Computed values

Q: What does LDA (VWN) give for MgGdAg intermetallic (P-62m) (remark: not the ground state)?
A: The net moment is 2.42 μB/atom.

Task: estimate the r2SCAN meta-GGA result for the (110) face of Mn2CoSn intermetallic (F-43m) (film thickness 6.3 Å).
Answer: net moment 2.16 μB/atom